Calculated properties

## Al8P2As3Sb3 (Cm), Bi substituting for Sb (site 3 of 3), 1 in 6
DFT (r2SCAN) results
cell length a: 26.95 angstrom
b lattice parameter: 4.117 angstrom
unit cell dimension c: 7.138 angstrom
mean distance between the dopant and its 4 nearest neighbours: 2.666 angstrom
ΔV_atom/V_atom: 0.506 %